DFT results

When TiNbCN in Pmma is calculated with OFR2, the formation enthalpy is -1.20 eV per atom. We ran SevenNet-l3i5 (machine-learned potential) on Rh2FeSb in I4/mmm and found that its formation enthalpy is -0.26 eV per atom. When YRuAl in P-6m2 is calculated with r²SCAN, the formation enthalpy is -0.46 eV per atom. We ran BEEF-vdW on C11b Zr2Pd and found that its formation enthalpy is -0.47 eV per atom. When LaPtP in P-6m2 is calculated with GGA-PBEsol, the formation enthalpy is -1.41 eV per atom. We ran r²SCAN+D3(BJ)-ATM on BaCaSr2Au8 in C2/m and found that its formation enthalpy is -0.76 eV per atom. When Nb2VC3 in P-3m1 is calculated with r²SCAN, the formation enthalpy is -0.62 eV per atom. We ran r²SCAN on Ba4AsBr5 in Immm and found that its formation enthalpy is -2.35 eV per atom.